Simulation summary

crystal & case & method & remark & ΔBE(In 3d) relative to the In mean in the defect-free film [eV] \\
\hline
amorphous In-Ga-Zn-O (In:Ga:Zn = 4:2:3) & In atom (with a share of the trapped electrons; neighbours O at 2.08, 2.13, 2.23 and 2.52 Å; nearest metal Ga at 2.69 Å; 1.69 Å from the defect) at an O vacancy (charge 0; the missing O was bonded to 1 In, 1 Ga and 1 Zn; nearest metals Ga at 1.5 Å, In at 1.7 Å, Zn at 2.3 Å, In at 3.2 Å and Zn at 3.4 Å) & HSE06 ΔSCF on r2SCAN geometries & not checked against measurements; a learned potential made the glass & -0.06 \\